Within DD-RSH-CAM, Li on In's site in InAl3P4 in P-43m (an ordered alloy) is found to have a Li–P nearest-neighbour bond length for charge 0 of 2.37 Å, a Δr(Li) from the lattice site, q = 0 of 0.04 Å, a Li–P nearest-neighbour bond length for charge -1 of 2.37 Å, a Δr(Li) from the lattice site, q = -1 of 0.05 Å, a Li–P nearest-neighbour bond length for charge -2 of 2.40 Å and a Δr(Li) from the lattice site, q = -2 of 0.00 Å.